rhombohedral Sc₄PdAu₂Ga [R3̄m]
functional: OFR2
DOS near E_F (about ±0.4 eV): 0.691 states/eV per atom

rhombohedral Ga₂AlB₂As₅ [R3m], Ge_{Ga} (site 2 of 2), 1 in 6
functional: r²SCAN
a-axis lattice constant: 3.766 Å
c-axis lattice parameter: 46.83 Å
average distance from the dopant site to its 4 nearest neighbors: 2.433 Å
change in average atomic volume: 0.438 %

trigonal TlCdSbBr₆ [P312], v_{Br}⁰, 27-atom cell
functional: CAM-B3LYP
computed largest energy gap near the Fermi level: 4.588 eV
computed E_LUMO − E_HOMO: 4.588 eV
total spin moment per cell: 1 μ_B
largest local magnetic moment (spin contribution): 0.594 μ_B

zinc metasilicate ilmenite, Fe_{Zn}, 1 in 8
functional: GGA-PBEsol
substitution energy: 1.65 eV

IrBiO4, (001) film, about 7 Å thick (on the ordered crystal's own axes), with Sb for the outermost Bi
functional: r²SCAN
remark: doubtful
net magnetization: 0.01 Bohr magnetons per atom

monoclinic La₅P₄S [C2/m], Se_{P} (site 1 of 2), 1 in 12
functional: r²SCAN
a-axis lattice constant: 7.390 Å
b: 21.36 Å
c-axis lattice parameter: 4.269 Å
average distance from the dopant site to its 6 nearest neighbors: 3.098 Å
change in average atomic volume: 0.140 %

tetragonal Mg₁₀NiRh₇Bi₂ [I4/mmm], far pair
functional: PET-MAD-S 1.6 (machine-learned potential)
defect–defect interaction energy (negative if attractive): -0.004 eV

orthorhombic InGaTe₃ [Cmc2₁]
functional: HSEsol
onset energy of strong light absorption (abs. coeff. 10/μm): 1.894 eV
reflectance at 589 nm: 36.76 %
optical constant n at 589 nm: 3.929
absorption index k at 589 nm: 0.745
optical constant n at 193 nm: 1.400

monoclinic Bi₃InS₆(010) [P2₁/m], 8.0 Å film
functional: MACE-MPA-0+D3(BJ) (machine-learned potential)
surface formation energy: 0.49 J m⁻²

V3W [P4/mmm], Nb substituting for W, 1 in 8
functional: r²SCAN-L
DOS near E_F (about ±0.4 eV): 1.396 states/eV per atom

Nb2IrAl3 [P63/mmc]
functional: LDA
remark: doubtful: it includes the strain energy of another functional's geometry
formation energy per atom: -0.60 eV/atom

tetragonal Y₅PdCu₄(110) [P4/mmm], 4.9 Å film
functional: r²SCAN
remark: doubtful
DOS near E_F (about ±0.2 eV): 0.974 states/eV per atom